First-principles data

Calculations on a defect pair of a vacancy on the O sublattice and P substituting for Si (V(O)–P(Si)) in low quartz (SiO2) (lowest formation energy configuration for each q) with HSE06 (remark: the supercell may bias an open shell's anisotropy; not checked against measurements) yield a slope of the defect formation energy versus biaxial strain in the (001) plane (tensile positive) for charge state 0 of 56 meV/%, a strain sensitivity of the defect formation energy under [100] uniaxial tensile stress, signed minimum over orientations (q = 0) of 14 meV/% and a dE_f/dε for uniaxial stress ∥ [100] (ε > 0 in tension, q = 0, max. over orientations) of 40 meV/%. Calculations on a defect pair of N substituting for O and C substituting for O (N(O)–C(O)) in hafnium zirconium oxide HfZrO4 (Pc, no. 7) (alloy with ordered site occupancies, energetically preferred defect structure taken separately for each charge) with r2SCAN (remark: the supercell may bias an open shell's anisotropy; not checked against measurements) yield a slope of the defect formation energy versus biaxial strain in the (001) plane (tensile positive) for charge state 0 of -317 meV/% and a dE_f/dε (uniaxial stress ∥ [100], tensile ε > 0, q = 0) of -122 meV/%. With r2SCAN, we obtain for La substituting for Hf (La(Hf)) in baddeleyite-type HfO2 (lowest formation energy configuration for each q) (remark: the supercell may bias an open shell's anisotropy; not checked against measurements) a slope of the defect formation energy versus biaxial strain in the (001) plane (tensile positive) for charge state 0 of -237 meV/% and a dE_f/dε (uniaxial stress ∥ [100], tensile ε > 0, q = 0) of -47 meV/%. With HSE06, we obtain for a defect pair of N substituting for O and Al substituting for In (N(O)–Al(In)) in bixbyite In2O3 (lowest formation energy configuration for each q) (remark: the supercell may bias an open shell's anisotropy; not checked against measurements) a min. slope of formation energy vs. (001) biaxial tensile strain across orientational variants of the defect, charge 0 of 78 meV/%, a max. slope of formation energy vs. (001) biaxial tensile strain across orientational variants of the defect, charge 0 of 128 meV/%, a strain sensitivity of the defect formation energy under [110] uniaxial tensile stress, signed minimum over orientations (q = 0) of 22 meV/% and a dE_f/dε for uniaxial stress ∥ [110] (ε > 0 in tension, q = 0, max. over orientations) of 54 meV/%. Calculations on Ir substituting for Si (Ir(Si)) in β-Si3N4 (lowest formation energy configuration for each q) with HSE06 (remark: the spin is unsure; the supercell may bias an open shell's anisotropy; not checked against measurements) yield a strain derivative of the defect formation energy, dE_f/dε, for biaxial tension in the (001) plane, q = -1, E_F at the VBM of -151 meV/%, a dE_f/dε for uniaxial stress ∥ [100] (ε > 0 in tension, q = -1, E_F = E_VBM, min. over orientations) of -193 meV/% and a max. dE_f/dε over orientations (uniaxial stress ∥ [100], tensile ε > 0, q = -1, E_F = E_VBM) of 45 meV/%. Calculations on a defect pair of N substituting for O and N substituting for O (N(O)–N(O)) in hexagonal La2O3 (P-3m1, no. 164) (lowest formation energy configuration for each q) with HSE06 (remark: the supercell may bias an open shell's anisotropy; not checked against measurements) yield a strain derivative of the defect formation energy, dE_f/dε, for biaxial tension in the (001) plane, q = +3, E_F at the VBM of -11 meV/%, a dE_f/dε for uniaxial stress ∥ [100] (ε > 0 in tension, q = +3, E_F = E_VBM, min. over orientations) of -40 meV/% and a max. dE_f/dε over orientations (uniaxial stress ∥ [100], tensile ε > 0, q = +3, E_F = E_VBM) of 63 meV/%. Calculations on Pd substituting for Al (Pd(Al)) in alpha-Al2O3 (R-3c, no. 167) (lowest formation energy configuration for each q) with HSE06 (remark: the supercell may bias an open shell's anisotropy; not checked against measurements) yield a slope of the defect formation energy versus biaxial strain in the (001) plane (tensile positive) for charge state 0 of -187 meV/%, a strain sensitivity of the defect formation energy under [100] uniaxial tensile stress, signed minimum over orientations (q = 0) of -95 meV/% and a dE_f/dε for uniaxial stress ∥ [100] (ε > 0 in tension, q = 0, max. over orientations) of -39 meV/%. Calculations on a defect pair of C substituting for O and C substituting for O (C(O)–C(O)) in baddeleyite (ZrO2) (lowest formation energy configuration for each q) with r2SCAN (remark: the supercell may bias an open shell's anisotropy; not checked against measurements) yield a strain derivative of the defect formation energy, dE_f/dε, for biaxial tension in the (001) plane, q = +1, E_F at the VBM of -56 meV/% and a strain derivative of the defect formation energy under uniaxial tension along [100], charge state +1, Fermi level at the VBM of -34 meV/%. Calculations on Cu substituting for Ga (Cu(Ga)) in β-Ga2O3 (lowest formation energy configuration for each q) with r2SCAN (remark: the supercell may bias an open shell's anisotropy; not checked against measurements) yield a slope of the defect formation energy versus biaxial strain in the (001) plane (tensile positive) for charge state 0 of 16 meV/% and a dE_f/dε (uniaxial stress ∥ [100], tensile ε > 0, q = 0) of 6 meV/%. With HSE06, we obtain for a vacancy on the Y sublattice (V(Y)) in cubic Y2O3 (Ia-3, no. 206) (lowest formation energy configuration for each q) (remark: the supercell may bias an open shell's anisotropy; not checked against measurements) a min. slope of formation energy vs. (001) biaxial tensile strain across orientational variants of the defect, charge 0 of -93 meV/%, a max. slope of formation energy vs. (001) biaxial tensile strain across orientational variants of the defect, charge 0 of 9 meV/%, a strain sensitivity of the defect formation energy under [110] uniaxial tensile stress, signed minimum over orientations (q = 0) of -74 meV/% and a dE_f/dε for uniaxial stress ∥ [110] (ε > 0 in tension, q = 0, max. over orientations) of 81 meV/%. Calculations on an oxygen–germanium divacancy (V(O)–V(Ge)) in quartz-type GeO2 (lowest formation energy configuration for each q) with HSEsol (remark: the supercell may bias an open shell's anisotropy; not checked against measurements) yield a strain derivative of the defect formation energy, dE_f/dε, for biaxial tension in the (001) plane, q = +1, E_F at the VBM of 113 meV/%, a dE_f/dε for uniaxial stress ∥ [100] (ε > 0 in tension, q = +1, E_F = E_VBM, min. over orientations) of -41 meV/% and a max. dE_f/dε over orientations (uniaxial stress ∥ [100], tensile ε > 0, q = +1, E_F = E_VBM) of 145 meV/%. With DD-r²SCAN, we obtain for N on O's site in rutile SnO2 (P42/mnm) (in its lowest form at each charge) (remark: the supercell may bias an open shell's anisotropy; not checked against measurements) a slope of the defect formation energy versus biaxial strain in the (001) plane (tensile positive) for charge state 0 of -53 meV/% and a dE_f/dε (uniaxial stress ∥ [100], tensile ε > 0, q = 0) of -10 meV/%. Calculations on a vacancy of In in InGaZnO4 (P2/m) (with its cations ordered, in its lowest form at each charge) with HSEsol (remark: the supercell may bias an open shell's anisotropy; not checked against measurements) yield a strain derivative of the defect formation energy, dE_f/dε, for biaxial tension in the (001) plane, q = -2, E_F at the VBM of -42 meV/% and a strain derivative of the defect formation energy under uniaxial tension along [100], charge state -2, Fermi level at the VBM of 8 meV/%. With DD-r²SCAN, we obtain for N substituting for O (N(O)) in cuprite Cu2O (lowest formation energy configuration for each q) (remark: the supercell may bias an open shell's anisotropy; not checked against measurements) a lowest (most negative or least positive) strain derivative of the formation energy among defect orientations, (001) biaxial tension, charge state +1, Fermi level at the valence band maximum of -20 meV/%, a largest (most positive) strain derivative of the formation energy among defect orientations, (001) biaxial tension, charge state +1, Fermi level at the valence band maximum of 42 meV/%, a dE_f/dε for uniaxial stress ∥ [110] (ε > 0 in tension, q = +1, E_F = E_VBM, min. over orientations) of -12 meV/% and a max. dE_f/dε over orientations (uniaxial stress ∥ [110], tensile ε > 0, q = +1, E_F = E_VBM) of 12 meV/%.